When Sr2CaSb2 (P-3m1) is calculated with r2SCAN+rVV10, the volume is 36.3 A^3/atom.

When Ga2PdBa8 (No. 12) is calculated with r²SCAN, the volume is 42.7 A^3/atom.